Calculated properties

IrPt6Pd in P4/mmm, No. 123, neutral vacant palladium site, 32-atom cell by GAM -> DOS within ~0.4 eV of EF 1.544 states/eV per atom
NiAs-type AlP in P63/mmc, Sn substituting for Al, 1 in 36 by MS-PBEl -> DOS within ~0.4 eV of EF 0.154 states/eV per atom
BaSrAg2Zn2 in P-3m1, neutral Zn vacancy, 24-atom cell by TM -> DOS within ~0.4 eV of EF 0.669 states/eV per atom
Sr2PtI in P21/m, neutral I vacancy, 32-atom cell by LDA -> DOS within ~0.4 eV of EF 0.403 states/eV per atom
TaTiCo4Al10 in C2/m by r2SCAN+rVV10 -> DOS within ~0.4 eV of EF 0.539 states/eV per atom
La2RuNi3Si4 in P-4m2, Cu substituting for Ni (4-fold site), 16.7% Cu by HSE06 -> DOS within ~0.4 eV of EF 0.388 states/eV per atom
RuB2 in Pmmn by mTASK -> DOS within ~0.4 eV of EF 0.190 states/eV per atom
Ca3Mg3In8 in C2/m, No. 12, neutral vacant magnesium site (next to 4 In and 4 Mg), 28-atom cell by HISS -> DOS within ~0.4 eV of EF 0.292 states/eV per atom
cubic perovskite BaMoO3, hafnium replacing molybdenum, 1 in 8 by r²SCAN -> DOS within ~0.4 eV of EF 0.379 states/eV per atom
B2 FeSi, tin replacing iron, 12.5% Sn by MS-B86bl -> DOS within ~0.4 eV of EF 0.462 states/eV per atom, spin polarization around the Fermi energy 42.92 %, total spin moment ms of the cell 5.357 μB, largest atomic spin magnetic moment 1.022 μB
PdNiGe in P4/nmm, No. 129, gallium replacing nickel, 12.5% Ga by r2SCAN+SOC -> DOS within ~0.4 eV of EF 0.406 states/eV per atom
Ta2CrB2 in P4/mbm, No. 127 by HISS -> DOS within ~0.4 eV of EF 0.158 states/eV per atom
Ta5WAl2C4 in P-3m1, No. 164, neutral vacant tantalum site (site 3 of 3), 48-atom cell by vdW-DF-cx -> DOS within ~0.4 eV of EF 0.365 states/eV per atom
HfZr3Ti4N4 in Pm, No. 6 by GGA-PBEsol -> DOS within ~0.4 eV of EF 0.533 states/eV per atom
SnGe11Si4 in P1, neutral Ge vacancy (site 11 of 11), 32-atom cell by GFN1-xTB (tight binding) -> DOS within ~0.4 eV of EF 0.261 states/eV per atom
Y3PtAuAgIn3 in P3, No. 143, neutral indium self-interstitial, 27-atom cell by GGA-PBEsol -> DOS within ~0.4 eV of EF 0.364 states/eV per atom
Nb2CSb in R-3m, No. 166, tin replacing antimony, 1 in 13 by HSEsol -> DOS within ~0.4 eV of EF 0.505 states/eV per atom
rock-salt TiC in Fm-3m, Mg substituting for Ti, 1 in 27 by r2SCAN+SOC -> DOS within ~0.4 eV of EF 0.181 states/eV per atom
La2PdSi3 in P6/mmm, No. 191 by HSE06 -> DOS within ~0.4 eV of EF 0.347 states/eV per atom
HfNb2Mo3N6 in P312, W substituting for Nb (site 2 of 2), 1 in 6 by r²SCAN -> DOS within ~0.4 eV of EF 0.384 states/eV per atom
Ca2NiAgC in P4/mmm, No. 123 by optPBE-vdW -> DOS within ~0.4 eV of EF 0.398 states/eV per atom
Ca5Mg in P-6m2, No. 187, neutral hydrogen interstitial, 24-atom cell by GGA-PBEsol -> DOS within ~0.4 eV of EF 1.131 states/eV per atom
CaPd6As4 in P-6m2, No. 187, phosphorus replacing arsenic (9-fold site), 1 in 12 by r²SCAN -> DOS within ~0.4 eV of EF 0.504 states/eV per atom
Ba2AgIn7 in P-4m2, No. 115, neutral vacant indium site (site 1 of 5), 30-atom cell by HSE06 -> DOS within ~0.4 eV of EF 0.369 states/eV per atom